Simulation summary

Compound	Case	Functional	Remark	Segregation energy at the most stable site, relative to a substitutional site in bulk Rh (negative = favorable segregation) [eV]
ruthenium at the Σ9 (221)[1-10] symmetric tilt grain boundary in fcc rhodium	A = 0.87 nm² per solute	RPBE	the same calculation in r2SCAN missed its lab check	-0.05
Zn at the coincidence interface of Rh(111) with Al-terminated α-Al2O3(0001)	one solute atom per 0.75 nm², matched at 3:1 surface cells, rotated by 30°, Al2O3 strained by -2.2% and -2.2%	DFT-r2SCAN	not checked against measurements; an idealized interface, with no sites tried inside the Al2O3; the cell's two interfaces act on each other across the thin layer; the host has moments that may be an artifact	-0.29